First-principles data

Crystal	System	Theory	Remark	Result
amorphous oxide with a metal composition of In:Ga:Zn = 5:1:3	O atom (bonded to 1 In, 1 Ga and 1 Zn at 1.81 to 2.17 Å), defect-free, melt-quenched sample 1	r2SCAN with semicore states	such values missed their lab check; a learned potential made the glass	NQCC C_Q for ¹⁷O 4.12 MHz
a-InGaZnO4 at a low density of 4.75 g/cm³	O atom (neighbours Zn at 1.95 Å (which has 3 O), Zn at 2.09 Å (3 O), In at 2.15 Å (5 O), In at 2.18 Å (5 O); 2.77 Å from the defect) at an O vacancy holding one H (charge -1; as H on metal; the missing O was bonded to 1 In and 3 Zn; nearest metals Zn at 1.7 Å, In at 2.0 Å, Zn at 2.3 Å, Zn at 3.1 Å and Zn at 3.2 Å)	r²SCAN	such values missed their lab check; a learned potential made the glass; it may ionize in a larger cell; metals trap two of the electrons, and in HSE06 such forms are almost never as stable as charge +1; the sign means little, as η is near 1	NQCC C_Q for ¹⁷O -2.03 MHz; ηQ 0.97